DFT results

* Nb₃Zn (Pm-3n): PET-OMat-S (machine-learned potential) Hill-averaged shear modulus G_H 25.61 GPa, Young's modulus E in the Hill approximation 72.53 GPa, elastic tensor component C11 202.8 GPa, elastic tensor component C12 114.8 GPa, elastic tensor component C44 17.54 GPa, ν_VRH 0.416
* Zn₂PdNi (P4/mmm): PET-OMat-S (machine-learned potential) Hill-averaged shear modulus G_H 55.22 GPa, Young's modulus E in the Hill approximation 146.7 GPa, elastic tensor component C11 204.9 GPa, elastic tensor component C12 93.99 GPa, elastic tensor component C13 127.9 GPa, elastic tensor component C33 170.8 GPa
* TaVAu₆ (Cmmm): SevenNet-0 (machine-learned potential) Hill-averaged shear modulus G_H 17.56 GPa, Young's modulus E in the Hill approximation 50.68 GPa, ν_VRH 0.444, longitudinal sound speed in the polycrystalline material 3.211 km s⁻¹, speed of sound (shear waves, polycrystal) 1.023 km s⁻¹, Debye temperature Θ_D from the average sound velocity 133.6 K
* MnRuCoAl (F-43m): PET-OMat-S (machine-learned potential) Hill-averaged shear modulus G_H 109.2 GPa, Young's modulus E in the Hill approximation 279.6 GPa, elastic tensor component C11 308.2 GPa, elastic tensor component C12 164.7 GPa, elastic tensor component C44 144.6 GPa, ν_VRH 0.281
* V6CN5 (Amm2): PET-MAD-S 1.6 (machine-learned potential) Hill-averaged shear modulus G_H 159.7 GPa, Young's modulus E in the Hill approximation 400.6 GPa, ν_VRH 0.254, longitudinal sound speed in the polycrystalline material 9.184 km s⁻¹, speed of sound (shear waves, polycrystal) 5.275 km s⁻¹, Debye temperature Θ_D from the average sound velocity 828.1 K
* Cu5NiCo2 (I4/mmm): EAM (force field) Hill-averaged shear modulus G_H 62.50 GPa, Young's modulus E in the Hill approximation 161.5 GPa, ω_max(Γ) of the simulation cell 299.0 cm⁻¹, mixing energy relative to Ni₃Co and Cu₃Co in the Pm-3m structure 6.554 meV atom⁻¹, ν_VRH 0.292, longitudinal sound speed in the polycrystalline material 4.882 km s⁻¹
* Ta₄WRu₃ (P4/mmm): MACE-MPA-0 (machine-learned potential) Hill-averaged shear modulus G_H 62.18 GPa, Young's modulus E in the Hill approximation 171.7 GPa, elastic tensor component C11 294.5 GPa, elastic tensor component C12 223.9 GPa, elastic tensor component C13 191.5 GPa, elastic tensor component C33 352.2 GPa
* Ba₄AsSe₂I (P2/m): PBEsol Hill-averaged shear modulus G_H 19.20 GPa, Young's modulus E in the Hill approximation 48.62 GPa, ν_VRH 0.266, longitudinal sound speed in the polycrystalline material 3.444 km s⁻¹, speed of sound (shear waves, polycrystal) 1.944 km s⁻¹
* Na2InSbI6 (R3): PET-OMAD-S (machine-learned potential) Hill-averaged shear modulus G_H 3.96 GPa, Young's modulus E in the Hill approximation 10.85 GPa, elastic tensor component C11 18.01 GPa, elastic tensor component C12 11.34 GPa, elastic tensor component C13 12.04 GPa, elastic tensor component C33 18.17 GPa
* Cs₃LaIn₂S₆ (Cm): PBEsol Hill-averaged shear modulus G_H 18.51 GPa, Young's modulus E in the Hill approximation 48.43 GPa, ν_VRH 0.308, longitudinal sound speed in the polycrystalline material 3.747 km s⁻¹, speed of sound (shear waves, polycrystal) 1.972 km s⁻¹
* InGaAlAs₃ (P3m1): GFN1-xTB (tight binding) Hill-averaged shear modulus G_H 17.48 GPa, Young's modulus E in the Hill approximation 47.83 GPa, elastic tensor component C11 92.26 GPa, elastic tensor component C12 45.73 GPa, elastic tensor component C13 42.60 GPa, elastic tensor component C33 96.84 GPa
* CaTeO₄ (P2/c): PET-OMat-S (machine-learned potential) Hill-averaged shear modulus G_H 45.67 GPa, Young's modulus E in the Hill approximation 118.3 GPa, ν_VRH 0.295, longitudinal sound speed in the polycrystalline material 5.790 km s⁻¹, speed of sound (shear waves, polycrystal) 3.120 km s⁻¹, Debye temperature Θ_D from the average sound velocity 433.7 K
* Ti4AlGe (I422): PET-OMAD-S (machine-learned potential) Hill-averaged shear modulus G_H 59.82 GPa, Young's modulus E in the Hill approximation 152.3 GPa, elastic tensor component C11 165.8 GPa, elastic tensor component C12 85.72 GPa, elastic tensor component C13 73.21 GPa, elastic tensor component C33 212.5 GPa
* ZrPt₅Sb (P4/mmm): PET-MAD-S 1.6 (machine-learned potential) Hill-averaged shear modulus G_H 57.93 GPa, Young's modulus E in the Hill approximation 153.3 GPa, elastic tensor component C11 229.0 GPa, elastic tensor component C12 114.4 GPa, elastic tensor component C13 105.1 GPa, elastic tensor component C33 201.1 GPa
* Rh₃Hg₂Sb (P-3m1): SevenNet-l3i5 (machine-learned potential) (remark: doubtful: the cell is unstable against strain in DFT) Hill-averaged shear modulus G_H 16.22 GPa, Young's modulus E in the Hill approximation 47.13 GPa, elastic tensor component C11 205.6 GPa, elastic tensor component C12 159.3 GPa, elastic tensor component C13 134.4 GPa, elastic tensor component C33 241.8 GPa
* CdAs₂ (I4₁22): PBEsol Hill-averaged shear modulus G_H 20.26 GPa, Young's modulus E in the Hill approximation 52.89 GPa, elastic tensor component C11 51.02 GPa, elastic tensor component C12 38.88 GPa, elastic tensor component C13 36.97 GPa, elastic tensor component C33 91.68 GPa
* NaSr₂AgCl₆ (R3): PBEsol Hill-averaged shear modulus G_H 7.21 GPa, Young's modulus E in the Hill approximation 19.92 GPa, elastic tensor component C11 39.33 GPa, elastic tensor component C12 26.02 GPa, elastic tensor component C13 22.87 GPa
* GaAl4P2As3 (Imm2): PBEsol Hill-averaged shear modulus G_H 42.79 GPa, Young's modulus E in the Hill approximation 108.4 GPa, ν_VRH 0.267, empirical Vickers hardness estimate 6.462 GPa, longitudinal sound speed in the polycrystalline material 6.165 km s⁻¹
* VB₃ (C2/m): PET-OMat-S (machine-learned potential) Hill-averaged shear modulus G_H 231.7 GPa, Young's modulus E in the Hill approximation 534.6 GPa, ν_VRH 0.153, longitudinal sound speed in the polycrystalline material 11.29 km s⁻¹, speed of sound (shear waves, polycrystal) 7.226 km s⁻¹, Debye temperature Θ_D from the average sound velocity 1192 K
* Cu₅S₄Te (R3m): MACE-MPA-0 (machine-learned potential) Hill-averaged shear modulus G_H 17.61 GPa, Young's modulus E in the Hill approximation 48.62 GPa, elastic tensor component C11 91.09 GPa, elastic tensor component C12 59.47 GPa, elastic tensor component C13 49.96 GPa, elastic tensor component C33 108.5 GPa
* Hg4MgS4Te (Imm2): PBEsol Hill-averaged shear modulus G_H 13.57 GPa, Young's modulus E in the Hill approximation 37.59 GPa, ν_VRH 0.386, longitudinal sound speed in the polycrystalline material 3.269 km s⁻¹, speed of sound (shear waves, polycrystal) 1.411 km s⁻¹, Debye temperature Θ_D from the average sound velocity 159.4 K
* Ag₂CdSiS₄ (I-42m): PBEsol Hill-averaged shear modulus G_H 18.32 GPa, Young's modulus E in the Hill approximation 50.48 GPa, elastic tensor component C11 84.95 GPa, elastic tensor component C12 61.90 GPa, elastic tensor component C13 60.40 GPa
* Mg₂CdHg₄Se₇ (R3m): PBEsol Hill-averaged shear modulus G_H 14.33 GPa, Young's modulus E in the Hill approximation 39.24 GPa, elastic tensor component C11 75.38 GPa, elastic tensor component C12 41.42 GPa, elastic tensor component C13 35.08 GPa, elastic tensor component C33 75.47 GPa
* ZrSn3TeSe7 (Pm): r2SCAN+rVV10 Hill-averaged shear modulus G_H 16.12 GPa, Young's modulus E in the Hill approximation 40.90 GPa, ω_max(Γ) of the simulation cell 245.4 cm⁻¹, ν_VRH 0.269